First-principles data

Within DFT-r2SCAN, BaMgSi (P63/mmc) is found to have an E_f of -0.38 eV/atom.